Simulation summary

crystal  symmetry  theory  ΔE_f [eV atom⁻¹]
Ca2Ni7  R-3m  DFT (r2SCAN)  -0.10